Ag2SiTe3 (space group Cc) / PBEsol (remark: doubtful: the gap is so narrow that the bands may be inverted) / effective mass of electrons: 0.05 mₑ
CrMn2Co (space group Fm-3m), +1.6% biaxial strain in the (110) plane / PBEsol (remark: doubtful) / volume per atom: 11.4 Å³ per atom
MgPbMo2O8 (space group I-4) / PBEsol / volume per atom: 12.8 Å³ per atom
RhIn (space group C2/m) / r2SCAN / ΔH_f: -0.38 eV per atom
Zr3AlN (space group Cmcm), under uniaxial strain of +3% in the [010] direction / PBEsol / volume per atom: 17.3 Å³ per atom
TaZn7 (space group Fm-3m), +3% uniaxial strain along [111], other dimensions held / optB88-vdW / density of electronic states g(E) within roughly 0.2 eV on either side of the Fermi level: 0.312 states/eV per atom
Cs2InH5 (space group P4/mmm) / HSE06 / effective mass of electrons: 0.42 mₑ
Zr2TiCo3Cu6 (space group Fmmm), +0.8% biaxial strain in the (001) plane / HISS / computed E_g: 0.00 eV